Calculated properties

LC-ωPBE-D3(BJ)/SMD//B3LYP-D4 run on aq. reaction producing P(O)(OH)2(OGeH2OH) + TeH(GeH3) from H3PO4 + Te(GeH3)(GeH2OH), in pure water, 1 M undissociated molecules, continuum solvation only (remark: checked against only a few measurements) finished: ΔG_rxn at 25 °C = 12.7 kJ/mol
LC-ωPBE-D3(BJ)/SMD//B3LYP-D4 run on aq. reaction producing TiF3Cl + Ti(OH)4 from HCl + Ti(OH)3(OTiF3), in pure water, 1 M undissociated molecules, continuum solvation only (remark: checked against only a few measurements) finished: ΔG_rxn at 25 °C = 20.9 kJ/mol